Simulation summary

- SiO2(101) (α-cristobalite, 4.9 single silanols/nm²), band of the Hf-O stretch of O bonded to Hf and In (mixed with the motion of the slab's own bonds; one mode per cell) at the reacting site after the step Hf-O-H* + InMe3 → Hf-O-InMe2* + CH4 (earlier: HfCl4 binds at O-H and loses Cl as HCl, then H2O replaces the grafted group's Cl with OH, releasing HCl (three times)), A_cell = 1.6 nm²: PBEsol (remark: the product may have lower forms) average length of the stretching bonds 1.961 Å